Calculated properties

formula, symmetry, case, theory, remark, γ_us (normal and lateral relaxation) [mJ/m²]
SiC, P63mc, "γ-line for a rigid shift of 1/3[2-1-10] on the (0001) plane, 4H, shuffle-set plane, p-type with a carrier concentration of 2×10²⁰ cm⁻³", HSE06 on r²SCAN geometries, not checked against measurements, 4059